First-principles data

1. Ta$_{3}$As$_{2}$ (#83): DFT-LDA (remark: doubtful: it includes the strain energy of another functional's geometry) heat of formation -0.44 eV per atom
2. LaSc3As4Se4 (Pm): PET-MAD-S 1.6 (machine-learned potential) heat of formation -1.44 eV per atom
3. Sr$_{3}$SnS (#221): RPA@r²SCAN heat of formation -1.25 eV per atom
4. CrCu$_{5}$ (#8): BEEF-vdW (remark: doubtful: it includes the strain energy of another functional's geometry) heat of formation 0.15 eV per atom
5. Y$_{2}$MnNi$_{4}$As$_{3}$ (#115): MS1 (remark: doubtful: it includes the strain energy of another functional's geometry) heat of formation -0.78 eV per atom
6. Mg$_{3}$RuPd$_{2}$InGa$_{2}$ (#38): rev-vdW-DF2 (remark: doubtful: it includes the strain energy of another functional's geometry) heat of formation -0.43 eV per atom
7. CoAl$_{6}$ (#166), ferromagnetic order: DFT (PBEsol) heat of formation -0.10 eV per atom
8. Ru$_{5}$Co$_{7}$ (#156): optB86b-vdW (remark: doubtful: it includes the strain energy of another functional's geometry) heat of formation 0.12 eV per atom
9. SiSe (#36): r²SCAN+rVV10 heat of formation -0.33 eV per atom
10. Ru$_{4}$Co$_{5}$ (#139): r²SCAN+rVV10 heat of formation 0.20 eV per atom
11. Fe4CoSe8 (C2/m): PET-OMat-S (machine-learned potential) heat of formation -0.27 eV per atom
12. Pd$_{2}$Li$_{13}$ (#2): DFT (r2SCAN) heat of formation -0.14 eV per atom
13. HfZr2N (Cmmm): DFT (r2SCAN) heat of formation -1.06 eV per atom
14. In2Zn2O5 (P-3m1): r²SCAN+rVV10 heat of formation -1.61 eV per atom
15. Ag$_{8}$Al$_{3}$Ga$_{3}$ (#6), ordered Pm structure with 42% unlike-atom pairs: BLYP (remark: doubtful: it includes the strain energy of another functional's geometry) heat of formation 0.07 eV per atom
16. Rh2BiAsS2 (P21): PET-OMat-S (machine-learned potential) heat of formation -0.44 eV per atom